Computed values

diamond cubic Si (Fd-3m), Pt on Si's site next to interstitial H, charge 0, spin 1/2, about Cs symmetry, nucleus: Pt with 1 H at 1.62 Å and 4 Si at 2.37 to 2.38 Å, part of the defect and with the most spin
functional: DD-PBE0 on HSE06 geometries
remark: transition-metal guests' couplings missed their lab check; the orbital term is left out, and may be large
axial ¹⁹⁵Pt hyperfine coupling b (A∥ = a + 2b): 237 MHz